Computed values

formula  space group  functional  result
CaPdO3  R-3  r2SCAN meta-GGA  electron density of states mass 18 m_e; effective density of conduction states at 300 K 2e+21 per cm³; distance to the next conduction band 0.08 eV; hole mass 4.8 m_e; hole density of states mass 13 m_e; effective density of valence states at 300 K 1.2e+21 per cm³
Mn3OF5  C2/m  r²SCAN+U  electron density of states mass 7.8 m_e; effective density of conduction states at 300 K 5.4e+20 per cm³; distance to the next conduction band of its spin 0.01 eV; hole mass 6.4 m_e; hole density of states mass 5.4 m_e; effective density of valence states at 300 K 3.1e+20 per cm³
TlHCO₂  Pnna  r2SCAN meta-GGA  electron density of states mass 0.67 m_e; effective density of conduction states at 300 K 1.4e+19 per cm³; distance to the next conduction band 0.17 eV; hole mass 1.2 m_e; hole density of states mass 2.5 m_e; effective density of valence states at 300 K 1e+20 per cm³
C₁₁H₁₅ClN₂O₂  P2₁/m  r²SCAN+rVV10  electron density of states mass 6.3 m_e; effective density of conduction states at 300 K 4e+20 per cm³; distance to the next conduction band 0.08 eV; hole mass 10 m_e; hole density of states mass 8.3 m_e; effective density of valence states at 300 K 6e+20 per cm³